Computed values

According to r2SCAN+SOC, Ga₂GeS in R-3m, rhombohedral has an electronic density of states near the Fermi level (within about 0.2 eV) of 0.374 states/eV per atom and a mean Fermi velocity ⟨vF⟩ of 9.297 10⁵ m/s.
At the DFT-PBEsol level, zirconium titanium silver silicide (ZrTiAg₂Si₄) in P4mm, tetragonal shows an electronic density of states near the Fermi level (within about 0.2 eV) of 0.401 states/eV per atom, a G_Hill of 74.91 GPa, an E_VRH of 189.4 GPa, an elastic tensor component C11 of 220.0 GPa, an elastic tensor component C12 of 127.4 GPa and an elastic tensor component C13 of 84.21 GPa.
At the DFT-PBEsol level, VTa4 in R-3m shows an electronic density of states near the Fermi level (within about 0.2 eV) of 1.420 states/eV per atom, a G_Hill of 61.78 GPa, an E_VRH of 168.3 GPa, an elastic tensor component C11 of 283.9 GPa, an elastic tensor component C12 of 164.3 GPa and an elastic tensor component C13 of 161.7 GPa.
According to rSCAN, barium silicide in P6/mmm, hexagonal (-1% (11-20) biaxial strain) has an electronic density of states near the Fermi level (within about 0.2 eV) of 0.585 states/eV per atom and a mean Fermi velocity ⟨vF⟩ of 5.841 10⁵ m/s.
According to DFT-PBEsol, Si₄C₃Ge in P-43m, cubic (-1.5% (001) biaxial strain) (remark: doubtful: the k-mesh, or the interpolation on it, may be too coarse) has an electronic density of states near the Fermi level (within about 0.2 eV) of 0.136 states/eV per atom.
According to rVV10, Ca₂HgNAs in P4/mmm, tetragonal (using the Ca₂HgNSb cell parameters) has an electronic density of states near the Fermi level (within about 0.2 eV) of 0.343 states/eV per atom.
At the TM level, strontium silver antimonide (SrAgSb) in P-6m2, hexagonal shows an electronic density of states near the Fermi level (within about 0.2 eV) of 0.237 states/eV per atom and a mean Fermi velocity ⟨vF⟩ of 3.816 10⁵ m/s.
According to DFT-r2SCAN, dimagnesium silicide in P4/nmm, tetragonal has an electronic density of states near the Fermi level (within about 0.2 eV) of 0.255 states/eV per atom, a direction-averaged ωp of 3.942 eV, a bare in-plane plasma frequency ωp,ab of 4.368 eV, a Drude plasma energy ħω_p along the c axis of 2.908 eV, a ρ × λ (directional average) of 21.93 10⁻¹⁶ Ω m² and a ρλ figure of merit for basal-plane transport of 18.16 10⁻¹⁶ Ω m².